NiCo₂Cu (P4/mmm, #123) by EAM (force field) (remark: without LO-TO splitting) => maximum zone-center phonon frequency (no LO-TO splitting) 310 cm^-1
ScYN₂ (P4/mmm, #123) by DFT (LDA) => bulk modulus B_0 199 GPa